Computed values

[DFT (PBEsol)] KRbLaYTe4 [P2/m]: theoretical band-gap energy = 1.33 eV
[HSE06 hybrid DFT] Sr2PbS3 [P-3m1, no. 164]: theoretical lowest direct bandgap = 2.768 eV, hole eff. mass (directional harmonic avg.) = 0.493 m_e
[DFT-LDA] AlBrI2 [P-1, no. 2] (remark: without LO-TO splitting): highest Γ-point phonon frequency = 430 cm⁻¹
[DFT (PBEsol)] HfAgPtPd [Pmmm, no. 47]: density of states N(E) averaged over approximately EF ± 0.2 eV = 0.874 states/eV per atom, mean Fermi velocity ⟨vF⟩ = 2.984 10⁵ m/s, orientationally averaged unscreened plasma frequency = 4.137 eV, ρ × λ (directional average) = 10.97 10⁻¹⁶ Ω m²
[DFT (PBEsol)] SrLa2S2H4 [I4/mmm] (remark: doubtful: two programs disagree under PBEsol): electron effective mass m* = 0.99 m_e
[r2SCAN meta-GGA] LiO8 [Cm], at 1.5 GPa: cell volume per atom = 9.9 A^3/atom
[PET-OMAD-S (machine-learned potential)] TlKCl2 [R-3m, no. 166]: cell volume per atom = 31.1 A^3/atom
[DFT (PBEsol)] V2CuC [R-3m, no. 166]: density of states N(E) averaged over approximately EF ± 0.2 eV = 0.746 states/eV per atom, mean Fermi velocity ⟨vF⟩ = 2.836 10⁵ m/s, G_VRH = 96.90 GPa, Young's modulus E in the Hill approximation = 248.5 GPa, C11 = 366.3 GPa, C12 = 98.61 GPa
[DFT (PBEsol)] KTiF2Cl2 [P4/mmm, no. 123]: cell volume per atom = 20.6 A^3/atom
[r2SCAN meta-GGA] Mg5PdIn [P4/mmm, no. 123]: density of states N(E) averaged over approximately EF ± 0.2 eV = 0.318 states/eV per atom
[DFT (PBEsol)] AgCd2GaSe4 [I-42m, no. 121]: minimum optical phonon frequency ω_min at the Γ point (imaginary modes negative) = 32.80 cm⁻¹
[DFT (PBEsol)] AgPbBr3 [P1, no. 1]: mean clamped-ion dielectric constant = 4.636, direction-averaged n(0) = 2.153
[PET-OMAD-S (machine-learned potential)] ScZr2AgCu2Al3 [Amm2]: formation energy from the elements = -0.39 eV atom⁻¹
[DFT (PBEsol)] VMo [Imma, no. 74], with the lattice vectors of NbMo (remark: without LO-TO splitting): highest Γ-point phonon frequency = 211 cm⁻¹
[r2SCAN meta-GGA] Hg6SeTe5 [P3m1, no. 156] (remark: without LO-TO splitting): highest Γ-point phonon frequency = 158 cm⁻¹
[r2SCAN meta-GGA] Sn2Zn2S3Se [P3m1, no. 156]: formation energy from the elements = -0.55 eV atom⁻¹
[DFT-LDA] VFeCoIn [F-43m, no. 216] (remark: not the ground state): cell volume per atom = 12.5 A^3/atom
[r²SCAN+D3(BJ)-ATM] Mg3ScGaO6 [R3m, no. 160]: hole eff. mass (directional harmonic avg.) = 1.314 m_e
[WC] Ba2ZnAu [P3m1] (remark: doubtful): mean Fermi velocity ⟨vF⟩ = 2.663 10⁵ m/s
[r2SCAN meta-GGA] FeNi3S4 [P-43m] (remark: doubtful): density of states N(E) averaged over approximately EF ± 0.2 eV = 0.531 states/eV per atom, electron spin polarization in an energy window around EF = 66.81 %, highest spin moment of any atom = 2.320 μB
[DFT-LDA] Mg3Hg3Se4Te2 [P3m1, no. 156] (remark: doubtful: it includes the strain energy of another functional's geometry): formation energy from the elements = -0.61 eV atom⁻¹
[DFT (PBEsol)] Al3AsSb2 [P3m1, no. 156], 1 GPa: theoretical lowest direct bandgap = 0.463 eV
[MS0] Sr2LuSbO6 [C2/m, no. 12], with the lattice vectors of Sr2LuBiO6: theoretical band-gap energy = 3.61 eV
[HSE06 hybrid DFT] KAg2VO4 [I-42m, no. 121]: theoretical lowest direct bandgap = 3.131 eV
[optB88-vdW] SrLaGa2 [Amm2, no. 38]: theoretical band-gap energy = 0.00 eV
[HSE06 hybrid DFT] In5GaP4Sb2 [C222, no. 21] (remark: without LO-TO splitting): highest Γ-point phonon frequency = 332 cm⁻¹
[HSE06 hybrid DFT] SrAl2Te4 [P4/nbm, no. 125], (110)-plane biaxial strain: -2%: theoretical lowest direct bandgap = 2.021 eV
[DFT (PBEsol)] CaC4Se4 [I41/amd, no. 141] (remark: doubtful): εs = 11.8
[r²SCAN+rVV10] Sn2Ge2Se3Te [Pm, no. 6]: shortest center-to-vertex distance in the Ge coordination polyhedron = 2.557 Å, longest Ge–X distance (X = first-shell neighbor) = 2.791 Å
[HSE06 hybrid DFT] Ti2FeH2 [I4/mmm, no. 139]: minimum optical phonon frequency ω_min at the Γ point (imaginary modes negative) = 194.9 cm⁻¹
[PET-OMAD-S (machine-learned potential)] CuInPbTe3Se [P1, no. 1]: cell volume per atom = 30.5 A^3/atom
[BEEF-vdW] Ba2CaZn [Cmm2]: density of states N(E) averaged over approximately EF ± 0.4 eV = 1.243 states/eV per atom